We ran MACE-MPA-0 (machine-learned potential) on hexagonal Zn$_{4}$InGaO$_{7}$ (P6$_{3}$/mmc) (ε$_{biax}$ = -1.2% in the (0001) plane) and found that its total energy per atom referenced to zero strain is 2.703 meV per atom and its average of the two in-plane principal stresses (tension taken as positive) is -2.991 GPa.

We ran PET-OMAD-S (machine-learned potential) on MgCd4Se2Te3 (I-4m2) (+0.75% uniaxial strain along [110]) and found that its total energy per atom referenced to zero strain is 0.148 meV per atom and its uniaxial tensile stress (negative in compression) is 0.198 GPa.

We ran SevenNet-0 (machine-learned potential) on monoclinic Co$_{3}$NiSi$_{8}$ (C2/m) (ε$_{biax}$ = +1% in the (001) plane) and found that its total energy per atom referenced to zero strain is 0.516 meV per atom and its average of the two in-plane principal stresses (tension taken as positive) is 0.697 GPa.

We ran LAK on LiGaO2 (P4/mmm) (-0.8% uniaxial strain along [001]) and found that its total energy per atom referenced to zero strain is 1.230 meV per atom and its uniaxial tensile stress (negative in compression) is -4.309 GPa.

We ran SevenNet-0 (machine-learned potential) on trigonal GeSi$_{2}$ (P$\bar{3}$m1) (+2% biaxial strain in (0001), no Poisson relaxation) and found that its total energy per atom referenced to zero strain is 9.301 meV per atom and its average of the two in-plane principal stresses (tension taken as positive) is 3.326 GPa.

When akimotoite (magnesium metasilicate) (ε$_{biax}$ = +1.5% in the (0001) plane) is calculated with rigid-ion Morse (force field), the total energy per atom referenced to zero strain is 5.872 meV per atom and the average of the two in-plane principal stresses (tension taken as positive) is 6.516 GPa.

We ran GFN1-xTB (tight binding) on tetragonal Pb$_{4}$SnSe$_{5}$ (I4/mmm) (ε$_{biax}$ = +0.8% in the (001) plane) and found that its total energy per atom referenced to zero strain is 2.918 meV per atom and its average of the two in-plane principal stresses (tension taken as positive) is 2.267 GPa.

When tetragonal SrZrO3 (I4/mcm) (+1.6% uniaxial strain along [001], other dimensions held) is calculated with MACE-MPA-0 (machine-learned potential), the total energy per atom referenced to zero strain is 3.689 meV per atom and the uniaxial tensile stress (negative in compression) is 4.974 GPa.

We ran GGA-PBE on rhombohedral InGa$_{2}$AlO$_{6}$ (R3) (+1% biaxial strain in (0001), no Poisson relaxation) and found that its total energy per atom referenced to zero strain is 2.840 meV per atom and its average of the two in-plane principal stresses (tension taken as positive) is 4.708 GPa.

We ran r²SCAN on Zn2InAlO5 (P63/mmc) (+2% biaxial strain in the (0001) plane) and found that its total energy per atom referenced to zero strain is 7.789 meV per atom and its average of the two in-plane principal stresses (tension taken as positive) is 5.328 GPa.

When triclinic H$_{2}$ZnSO$_{5}$ (P$\bar{1}$) (-3.6% biaxial strain in (100), no Poisson relaxation) is calculated with PBEsol+D3(BJ), the total energy per atom referenced to zero strain is 16.95 meV per atom and the average of the two in-plane principal stresses (tension taken as positive) is -8.933 GPa.

When C (Fd-3m) (-0.5% biaxial strain in the (111) plane) is calculated with AIREBO (force field), the total energy per atom referenced to zero strain is 1.258 meV per atom and the average of the two in-plane principal stresses (tension taken as positive) is -7.268 GPa.

When 15R-silicon carbide (R3m) (+2.4% biaxial strain in (0001), no Poisson relaxation) is calculated with PET-OMAD-S+D3(BJ) (machine-learned potential), the total energy per atom referenced to zero strain is 20.88 meV per atom and the average of the two in-plane principal stresses (tension taken as positive) is 13.01 GPa.

When AlBN2 (P3m1) (-4.5% biaxial strain in the (0001) plane, other dimensions held) is calculated with r²SCAN, the total energy per atom referenced to zero strain is 73.89 meV per atom and the average of the two in-plane principal stresses (tension taken as positive) is -34.29 GPa.

We ran r²SCAN on HfZrO4 (P-4m2) (-1.6% biaxial strain in the (001) plane) and found that its total energy per atom referenced to zero strain is 11.25 meV per atom and its average of the two in-plane principal stresses (tension taken as positive) is -10.07 GPa.

When trigonal MgZn$_{3}$O$_{4}$ (P3m1) (ε$_{biax}$ = -2.4% in the (0001) plane) is calculated with GGA-PBEsol, the total energy per atom referenced to zero strain is 9.703 meV per atom and the average of the two in-plane principal stresses (tension taken as positive) is -5.373 GPa.